| formula | space group | case | functional | remark | result | measured |
|---|---|---|---|---|---|---|
| lithium tungstate-IV(100) surface | - | thickness t = 9.8 Å | HSE06 hybrid DFT | - | computed E_g^dir 5.343 eV | - |
| ScBi3O6 | P21/c | - | DFT (PBEsol) | - | atomic volume 14.4 Å^3/atom | - |
| K3ZnF6 | I4/m | Sr_K center (8-fold site), 1 of 9 replaced | DFT (PBEsol) | - | ΔE_sub -5.43 eV | - |
| Mg3Y3Ir2Au | - | thin film exposing the (10-10) face, ca. 13 Å thick, in the ordered crystal's own setting, outermost Y sites occupied by Sc | r2SCAN meta-GGA | - | density of electronic states g(E) within roughly 0.2 eV on either side of the Fermi level 0.610 states/eV per atom | - |
| HfZrS3Te | Pm | atomically thin sheet, 1-layer slab | r²SCAN+D3(BJ) | - | CBM depth below vacuum 4.96 eV | - |
| Sc3Al3SiN5 | Cm | middle dopant pair | DFT (PBEsol) | doubtful: the cells may differ in a second way, such as a distortion that only some of them made, so their differences needn't come from the stated change | pair association energy (negative favors association) -3.309 eV | - |
| W3GeSi5 | - | (110) film, about 9 Å thick, with Pt for the outermost Ge | HSE06 hybrid DFT | - | computed electronic band gap 0.00 eV | - |
| Mg2SSe | I-42d | I_S center, 25% I doping | r²SCAN+D3(BJ)-ATM | - | total spin magnetic moment of the cell 1 Bohr magnetons; highest spin magnetic moment among all atomic sites 0.054 Bohr magnetons | - |
| scandium oxyorthosilicate (Sc2SiO5) | I41/amd | - | MACE-MPA-0 (machine-learned potential) | - | heat of formation -3.42 eV per atom | - |
| SrLa2(110) surface | I4/mmm | thickness t = 7.9 Å | r2SCAN meta-GGA | - | specific surface energy 0.58 J/m^2 | - |
| ZnGePAs(010) surface | Cc | thickness t = 15.7 Å | DFT (PBEsol) | - | CBM depth below vacuum 4.61 eV | - |
| hexagonal yttrium indium oxide | P63cm | Pd_In center, 1 of 6 replaced | DFT (PBEsol) | - | total spin magnetic moment of the cell 1 Bohr magnetons; highest spin magnetic moment among all atomic sites 0.495 Bohr magnetons | - |
| stannite-type CZTSe | - | Ru_Cu center, 1 of 8 replaced | HISS | - | computed largest energy gap near the Fermi level 0.567 eV; computed gap between the highest occupied and lowest unoccupied levels 0.567 eV; total spin magnetic moment of the cell 3 Bohr magnetons; highest spin magnetic moment among all atomic sites 2.145 Bohr magnetons | undoped Cu2ZnSnSe4 (kesterite): band gap = 1.0 eV (direct) |
| In4TaNb3O16 | C2 | - | MN12-SX | - | computed electronic band gap 4.17 eV | - |
| Sc6InGa | P4/mmm | neutral Ga vacancy, 32-atom cell, from the pure elements | r2SCAN meta-GGA | - | ΔE_f 3.87 eV | - |
| tin sesquioxide (Sn2O3) | R-3 | atomically thin sheet, 2 ML | HSE06 hybrid DFT | - | CBM depth below vacuum 2.24 eV | - |
| Ca2YAu3(010) surface | Cmmm | thickness t = 7.6 Å | r2SCAN meta-GGA | - | computed electronic band gap 0.00 eV | - |
| CuGaBr4 | C2 | - | DFT (PBEsol) | - | optical absorption threshold at 10 per micron 2.426 eV; R(589 nm) 16.55 %; 589 nm refractive index 2.363; extinction coefficient at 589 nm 0.130; 193 nm refractive index 2.646; extinction coefficient at 193 nm 0.825 | - |
| D022 MoNi3(100) surface | - | thickness t = 3.5 Å | HSE06 hybrid DFT | - | density of electronic states g(E) within roughly 0.2 eV on either side of the Fermi level 0.760 states/eV per atom | - |
| Ti2Pt9In | P4/mmm | - | OFR2 | - | density of electronic states g(E) within roughly 0.4 eV on either side of the Fermi level 0.416 states/eV per atom | - |
| SiGe | P-6m2 | (0001) surface, 6.4 Å film, hydrogen-capped | HSE06@PBE | - | computed electronic band gap 1.65 eV | Si0.5Ge0.5 (alloy, amorphous): optical gap = 1.45 eV (film, hydrogenated a-Si,Ge:H, about 50 at.% Ge, glow discharge, Tauc plot) |
| CaLa2As2(100) surface | P4/mbm | thickness t = 8.0 Å | DFT (PBEsol) | - | specific surface energy 1.32 J/m^2 | - |
| MoCu | P4/mmm | W_Mo center, 1 of 16 replaced | DFT-LDA | doubtful: it includes the strain energy of another functional's geometry | ΔE_sub 0.24 eV | - |
| Ca2Pt6Si3 | P31m | V_Pt (q = 0) center (10-fold site), simulation box of 33 atoms | r²SCAN+SOC | - | density of electronic states g(E) within roughly 0.4 eV on either side of the Fermi level 0.380 states/eV per atom | - |
| HfV6Sn6(10-11) surface | P6/mmm | thickness t = 4.1 Å | optB88-vdW | doubtful: it includes the strain energy of another functional's geometry | specific surface energy 1.13 J/m^2 | - |
| Zr6C5 | C2/m | (110) surface, 4.7 Å film | DFT-LDA | - | density of electronic states g(E) within roughly 0.2 eV on either side of the Fermi level 0.785 states/eV per atom | - |
| TiMo | Pmmn | V_Mo (q = 0) center (8-fold site), simulation box of 32 atoms | r2SCAN meta-GGA | - | density of electronic states g(E) within roughly 0.4 eV on either side of the Fermi level 0.957 states/eV per atom | - |
| GaAlNSb | Cc | - | DFT (PBEsol) | - | heat of formation -0.29 eV per atom | - |
| MgTiCuIn | P4mm | - | BEEF-vdW | doubtful: it includes the strain energy of another functional's geometry | heat of formation -0.06 eV per atom | - |
| Co2Pt | Pnma | (100) surface, 5.1 Å film | MACE-MPA-0 (machine-learned potential) | - | specific surface energy 2.28 J/m^2 | - |
| La2Pd2Pb | P4/mbm | Al_Pb center, 1 of 6 replaced | GAM | - | density of electronic states g(E) within roughly 0.4 eV on either side of the Fermi level 0.758 states/eV per atom | - |
| CuInGa3 | P21/m | (010) surface, 3.9 Å film | HSE06 hybrid DFT | doubtful: it includes the strain energy of another functional's geometry | specific surface energy 0.65 J/m^2 | - |